First-principles data

intermetallic Ti2HfGa5 (I4mm, #107)
functional: optB88-vdW
density of states within about 0.2 eV of the Fermi level: 0.544 states/eV per atom

intermetallic CaGa3Al4 (P4/mmm, #123)
functional: r2SCAN+D4
density of states within about 0.2 eV of the Fermi level: 0.243 states/eV per atom

intermetallic HfCo2In (Fm-3m, #225)
functional: MS2
density of states within about 0.2 eV of the Fermi level: 0.556 states/eV per atom
mean Fermi velocity: 3.347 10⁵ m/s
spin polarisation near the Fermi level: 6.76 %
largest spin moment on one atom: 0.812 μB

LiCu2BiS4 (I-42m), +1.5% biaxial strain in the (001) plane, other dimensions held
functional: r²SCAN
density of states within about 0.2 eV of the Fermi level: 0.443 states/eV per atom
energy relative to the unstrained cell: 3.169 meV/atom
mean in-plane stress, positive in tension: 1.556 GPa

Ga2Al2N3As (P3m1, #156), at 5 GPa
functional: r²SCAN
density of states within about 0.2 eV of the Fermi level: 0.131 states/eV per atom

SrIr2As2 (strontium iridium arsenide) (I4/mmm, #139)
functional: r²SCAN
density of states within about 0.2 eV of the Fermi level: 0.401 states/eV per atom

ZrN (zirconium nitride) (P-62m, #189), -1.2% (0001) biaxial strain
functional: r²SCAN
density of states within about 0.2 eV of the Fermi level: 0.627 states/eV per atom
energy relative to the unstrained cell: 5.176 meV/atom
mean in-plane stress, positive in tension: -5.403 GPa

orthorhombic OsB2 (Pmmn, #59), +2% (001) biaxial strain
functional: WC
density of states within about 0.2 eV of the Fermi level: 0.213 states/eV per atom

NbCoNiAl (F-43m), at 3 GPa
functional: mBEEF
density of states within about 0.2 eV of the Fermi level: 0.636 states/eV per atom
mean Fermi velocity: 3.104 10⁵ m/s
spin polarisation near the Fermi level: -49.85 %
largest spin moment on one atom: 1.442 μB

intermetallic Zr2AgGa (P4/mmm, #123)
functional: GGA-PBEsol
density of states within about 0.2 eV of the Fermi level: 0.848 states/eV per atom
mean Fermi velocity: 3.902 10⁵ m/s
shear modulus (Hill average): 45.04 GPa
Young's modulus (Hill average): 119.9 GPa
elastic constant C11: 147.7 GPa
elastic constant C12: 98.24 GPa

intermetallic Ag2HfZn3 (P4/mmm, #123), fixed Mg2HfZn3 cell
functional: optB86b-vdW
density of states within about 0.2 eV of the Fermi level: 0.446 states/eV per atom

intermetallic TiTa2Nb3 (P4/mmm, #123), ε_[110] = -3%, uniaxial
functional: HSE
density of states within about 0.2 eV of the Fermi level: 1.364 states/eV per atom
energy relative to the unstrained cell: 5.086 meV/atom
uniaxial stress, positive in tension: -2.843 GPa

PtNiS4 (platinum nickel sulfide) (P2/m, #10)
functional: vdW-DF-C09
remark: doubtful: it relaxed to a cell whose proportions differ from the given one's by over 8%
density of states within about 0.2 eV of the Fermi level: 0.401 states/eV per atom

Sr2Ru4Ge2AsP (Amm2), -2% biaxial strain in the (100) plane
functional: MGGAC
density of states within about 0.2 eV of the Fermi level: 0.430 states/eV per atom

ZrNbAlC (zirconium niobium aluminum carbide) (P-6m2, #187)
functional: r²SCAN
density of states within about 0.2 eV of the Fermi level: 0.371 states/eV per atom
energy relative to the P63mc structure: 5.14 meV/atom

Nb4C3N (P4/mmm, #123), fixed Hf4C3N cell
functional: HSE12
density of states within about 0.2 eV of the Fermi level: 0.350 states/eV per atom

intermetallic V4NiPd (Cmmm, #65), -1.5% (001) biaxial strain
functional: r2SCAN+rVV10
density of states within about 0.2 eV of the Fermi level: 0.961 states/eV per atom
energy relative to the unstrained cell: 2.854 meV/atom
mean in-plane stress, positive in tension: -2.263 GPa

intermetallic Ti2Mo2Pt (I4/mmm, #139)
functional: HSEsol
density of states within about 0.2 eV of the Fermi level: 0.344 states/eV per atom

Ni2CuAl (I4/mmm), +0.5% biaxial strain in the (001) plane
functional: r²SCAN
density of states within about 0.2 eV of the Fermi level: 0.302 states/eV per atom
mean Fermi velocity: 7.158 10⁵ m/s
energy relative to the unstrained cell: 0.298 meV/atom
mean in-plane stress, positive in tension: 0.691 GPa

ordered TaW0.5Mo1.5 (P4/mmm, #123)
functional: GGA-PBEsol
density of states within about 0.2 eV of the Fermi level: 0.473 states/eV per atom
shear modulus (Hill average): 114.5 GPa
Young's modulus (Hill average): 300.2 GPa
elastic constant C11: 456.3 GPa
elastic constant C12: 164.6 GPa
elastic constant C13: 170.0 GPa

intermetallic Mg2Sc2Ni (I4/mmm, #139)
functional: OFR2
density of states within about 0.2 eV of the Fermi level: 0.523 states/eV per atom

Hf2ZrAl3 (Cmmm), on the lattice of Hf2ZrIn3
functional: r2SCAN+rVV10
density of states within about 0.2 eV of the Fermi level: 0.701 states/eV per atom

intermetallic CaHfPt2Sn (I-4m2, #119)
functional: GGA-PBEsol
density of states within about 0.2 eV of the Fermi level: 0.620 states/eV per atom

intermetallic ZrNbMn2 (P4/mmm, #123)
functional: DFT-LDA
density of states within about 0.2 eV of the Fermi level: 0.931 states/eV per atom
mean Fermi velocity: 3.291 10⁵ m/s
largest spin moment on one atom: 0.001 μB

ordered PbGe0.5Si0.5 (P3m1, #156), fixed Sn2GeSi cell
functional: HSE
density of states within about 0.2 eV of the Fermi level: 0.226 states/eV per atom

intermetallic FeRhPt4 (Amm2, #38)
functional: vdW-DF-C09
density of states within about 0.2 eV of the Fermi level: 1.229 states/eV per atom
spin polarisation near the Fermi level: 16.83 %
largest spin moment on one atom: 3.178 μB

CuPdP (copper palladium phosphide) (F-43m, #216)
functional: HSE12s
density of states within about 0.2 eV of the Fermi level: 0.394 states/eV per atom
mean Fermi velocity: 9.824 10⁵ m/s

intermetallic GdTi2Mn3 (P4/mmm, #123)
functional: GGA-PBEsol
remark: not the ground state
density of states within about 0.2 eV of the Fermi level: 0.944 states/eV per atom
spin polarisation near the Fermi level: -53.87 %
shear modulus (Hill average): 47.92 GPa
Young's modulus (Hill average): 126.8 GPa
elastic constant C11: 220.6 GPa
elastic constant C12: 55.73 GPa

TiPtAg (I4mm)
functional: r²SCAN
density of states within about 0.2 eV of the Fermi level: 0.466 states/eV per atom
mean Fermi velocity: 3.839 10⁵ m/s

ScNi2P2 (I4/mmm)
functional: r²SCAN
density of states within about 0.2 eV of the Fermi level: 0.287 states/eV per atom
Drude plasma energy (mean over directions): 4.079 eV
Drude plasma energy (in the basal plane): 3.888 eV
Drude plasma energy (along c): 4.438 eV
resistivity times mean free path, ρλ (mean over directions): 16.54 10⁻¹⁶ Ω m²
resistivity times mean free path, ρλ (in the basal plane): 18.23 10⁻¹⁶ Ω m²

ordered Hf0.5Zr1.5Pt (P4mm, #99)
functional: r²SCAN
density of states within about 0.2 eV of the Fermi level: 0.489 states/eV per atom

Au3AsTe4 (I-42m, #121), +0.75% (001) biaxial strain
functional: r2SCAN+D4
density of states within about 0.2 eV of the Fermi level: 0.396 states/eV per atom
energy relative to the unstrained cell: 0.402 meV/atom
mean in-plane stress, positive in tension: 0.269 GPa